## MgZrCoIn (F-43m, No. 216), on the lattice of MgZrIrIn
SevenNet-0 (machine-learned potential) results
shear modulus (Hill average): 12.81 GPa
Young's modulus (Hill average): 36.70 GPa
elastic constant C11: 98.53 GPa
elastic constant C12: 85.81 GPa
elastic constant C44: 20.42 GPa
Poisson's ratio (Hill average): 0.432

## HfMnCoRh (F-43m)
PET-OMat-S (machine-learned potential) results
shear modulus (Hill average): 65.22 GPa
Young's modulus (Hill average): 170.8 GPa
elastic constant C11: 209.2 GPa
elastic constant C12: 119.8 GPa
elastic constant C44: 84.05 GPa
Poisson's ratio (Hill average): 0.310